DFT results

TaSb in P-6m2 was studied in DFT-PBEsol, where its thermal pressure coefficient at room temperature (PBEsol) equals 2.71 MPa/K and its absolute value of the mean linear thermal expansion coefficient at room temperature (PBEsol) equals 6.7 ppm/°C.
Within DFT-PBEsol, TaH$_{2}$ in P6$_{3}$mc, No. 186 is found to have a thermal pressure coefficient at room temperature (PBEsol) of 2.93 MPa/K and an absolute value of the mean linear thermal expansion coefficient at room temperature (PBEsol) of 5.4 ppm/°C.
SrNbO$_{3}$ in I4/mcm, No. 140 was studied in DFT-PBEsol, where its thermal pressure coefficient at room temperature (PBEsol) equals 4.80 MPa/K and its PBEsol-calculated average linear TEC mismatch with a 11 × 10⁻⁶ K⁻¹ target in the range 300–1000 K equals 0.6 ppm/°C.
B2 ScAg in Pm-3m was studied in DFT-PBEsol, where its thermal pressure coefficient at room temperature (PBEsol) equals 3.76 MPa/K and its absolute value of the thermal pressure coefficient at room temperature (PBEsol) equals 3.76 MPa/K.
Ca2LaAlO5 in P4mm was studied in DFT-PBEsol, where its thermal pressure coefficient at room temperature (PBEsol) equals 5.90 MPa/K.
SrPdH$_{3}$ in Pm-3m, No. 221 was studied in DFT-PBEsol, where its thermal pressure coefficient at room temperature (PBEsol) equals 3.59 MPa/K.
Within DFT-PBEsol, C40 TiSi2 in P6222 is found to have a thermal pressure coefficient at room temperature (PBEsol) of 4.14 MPa/K.
Within DFT-PBEsol, NdOs$_{2}$B$_{2}$ in Fddd, No. 70 is found to have a thermal pressure coefficient at room temperature (PBEsol) of 2.65 MPa/K and an absolute value of the mean linear thermal expansion coefficient at room temperature (PBEsol) of 4.3 ppm/°C.
Within DFT-PBEsol, PaAs2 in P4/nmm is found to have a thermal pressure coefficient at room temperature (PBEsol) of 3.24 MPa/K and an absolute value of the mean linear thermal expansion coefficient at room temperature (PBEsol) of 9.3 ppm/°C.
ZrP in Fm-3m was studied in DFT-PBEsol, where its thermal pressure coefficient at room temperature (PBEsol) equals 3.67 MPa/K.
half-Heusler ZrRuSb was studied in DFT-PBEsol, where its thermal pressure coefficient at room temperature (PBEsol) equals 3.53 MPa/K and its absolute value of the thermal pressure coefficient at room temperature (PBEsol) equals 3.53 MPa/K.
Within DFT-PBEsol, NbBeB in I4$_{1}$md, No. 109 is found to have a thermal pressure coefficient at room temperature (PBEsol) of 3.75 MPa/K.
Within DFT-PBEsol, PaTiTc$_{2}$ in Fm-3m, No. 225 is found to have a thermal pressure coefficient at room temperature (PBEsol) of 4.10 MPa/K and an absolute value of the mean linear thermal expansion coefficient at room temperature (PBEsol) of 7.3 ppm/°C.
TaRe in Pm-3m, No. 221 was studied in DFT-PBEsol, where its thermal pressure coefficient at room temperature (PBEsol) equals 4.19 MPa/K and its absolute value of the mean linear thermal expansion coefficient at room temperature (PBEsol) equals 4.7 ppm/°C.
Within DFT-PBEsol, Ti3B4 in Immm is found to have a thermal pressure coefficient at room temperature (PBEsol) of 3.74 MPa/K.
NaTi3N4 in C2/m was studied in DFT-PBEsol, where its thermal pressure coefficient at room temperature (PBEsol) equals 7.48 MPa/K.